Computed values

r²SCAN gives ZrZnGaAl (Pmmm) a resistivity at 300 K of a square wire 8 nm wide in r2SCAN of 26.2 μΩ cm.
r²SCAN predicts that lanthanum monoxide (P4/nmm, tetragonal) has a resistivity at 300 K of a square wire 8 nm wide in r2SCAN of 41.9 μΩ cm.